When the reaction O-[C4H12NSi]* + HfCl4 → O-HfCl3* + [C4H12NSi]Cl* at a full inhibitor layer of bis(dimethylamino)dimethylsilane (bound by SiMe2(NMe2)2 + H* → SiC4H12N* + C2H7N; 2.0 per nm²), less one molecule per cell, on amorphous TiO₂ with 4.1 OH/nm² (slab cell with a surface area of 1.46 nm²) is calculated with optB88-vdW//r²SCAN+rVV10 (remark: not checked against measurements; one patch of a glass that a learned potential made), the final-state energy with products adsorbed, relative to reactants at infinite separation is -0.85 eV.
We ran r²SCAN on r²SCAN+rVV10 geometries on the reaction Si-CH3 + H2S → Si-SH + CH4 of one molecule with one Si-CH3 bond in methylated silica glass (SiCOH) with three Si atoms for every two methyl groups (simulation cell Si₂₇C₁₈O₄₅H₅₄) (scission of a representative 1.83 Å bond, with 3 O and 1 C around the attacked silicon and 3 H and 1 Si around the leaving carbon, whose other bonds lie 109°, 110° and 113° from it) (remark: the same calculation in r2SCAN+rVV10 missed its lab check on reaction energies; the glass is a bond-switching model) and found that its E(reacted glass) + E(gas-phase by-product) − E(pristine glass) − E(gas-phase reactant) is -0.63 eV.
When the reaction BO* → B* + O* on Mo(321) is calculated with RPBE//rev-vdW-DF2 (remark: not checked against measurements), the ΔE_rxn (species adsorbed separately) is 0.09 eV.
When *SiH₂F₂ → *SiH₂F + *F on the Ni/Si-terminated NiSi(111) facet is calculated with RPBE//rev-vdW-DF2 (remark: not checked against measurements), the ΔE_rxn (species adsorbed separately) is -0.93 eV.
When the reaction Ru(PhEt)(Et-chd) → Ru(PhEt)* + Et-chd (Ru(PhEt)(Et-chd) = (1-ethyl-1,4-cyclohexadiene)(ethylbenzene)ruthenium) at a full inhibitor layer of (dimethylamino)trimethylsilane (bound by SiMe3(NMe2) + H* → SiC3H9* + C2H7N; 2.8 per nm²) on amorphous SiO2 with 4.1 OH per nm² (1.45 nm² cell) is calculated with rev-vdW-DF2//r²SCAN+rVV10 (remark: not checked against measurements; one patch of a glass that a learned potential made; other bonds change too; the slab has a lower form), the reaction energy from the separated reactants to the separated products is 1.81 eV.
We ran r²SCAN+rVV10//rev-vdW-DF2 on the reaction RhCp(CO)* → Rh(CO)* + (Cp)* on Al/Rh-terminated RhAl(110) (remark: this method puts whole depositions too far uphill) and found that its ΔE_rxn (species adsorbed separately) is 0.68 eV.
We ran optB88-vdW//rev-vdW-DF2 on *CH₃CCHC(CH₂)O → *CH₃CCHCCH₂ + *O on the Al/Co-terminated CoAl(110) facet (remark: not checked against measurements) and found that its ΔE_rxn (species adsorbed separately) is -0.71 eV.
We ran r²SCAN+rVV10//rev-vdW-DF2 on the reaction cyclo[CH(SiI₂)CHCHCHCH]* → cyclo[CH(SiI)CHCHCHCH]* + I* on Si-terminated NbSi₂(10-12) (remark: not checked against measurements; a bond is so stretched that an adsorbate may be little more than its pieces) and found that its ΔE_rxn (species adsorbed separately) is -0.30 eV.